PBE0-D3(BJ) on r2SCAN+rVV10 geometries gives the reaction Si-O + NH3 → Si-NH2 + H-O of one molecule with one Si-O bond in amorphous HfSiO4 (mean over 3 typical bonds) (remark: barely checked against measurements; a learned potential made the glass; probably about 0.2 eV too low, to judge by coupled cluster on molecules; the search is unsure in glasses with a metal; at some sites the attacked bond doesn't fully break; the search may have missed a lower form; includes the molecule's move from another atom, where it may react more easily; at some sites a higher saddle may lie on the way) an energy barrier relative to the most stable pre-reaction complex at the bond of 2.40 eV.
RPBE//r2SCAN+rVV10 gives the etch step (*Si)2(*SiBr)SiBr + H2O(g) → (*Si)2SiBr(OH) + *SiHBr (H2O breaking the Si-Si dimer bond) on Si(100)-(2×1), with one Br on each dimer atom (1.18 nm² cell) (remark: r2SCAN+rVV10 missed its lab check on barriers) an E(TS) − E(adsorbed reactants) of 1.94 eV and an overall activation energy (maximum energy increase from any state to any subsequent state) of 2.35 eV.